DFT results

HSE gives CaCuAs in P6_3/mmc a calculated VBM–CBM gap of 0.64 eV.
GGA-PBEsol gives Zn2YSnN in P4/mmm a mass per unit volume of 6.844 g/cc, an average distance from each atom to its closest neighbor of 2.361 Å, a cell length a of 4.302 Å, a length of lattice vector c of 4.619 Å and a ⟨d⟩ from the Zn site to its 2 NNs of 2.151 Å.